Computed values

monoclinic Li2SiSe2S (#9) by r2SCAN -> average volume per atom 21.7 Å3/atom